[DFT (r2SCAN)] monoclinic HfO2 (space group P21/c), Cu_Hf center, net spin 1 μB at charge -2 and 0 μB at charge -3 (remark: the host also self-traps holes; such barriers missed their lab check, and real ones can be far lower): Marcus barrier for valence-band hole capture by the -3 charge state = 1.58 eV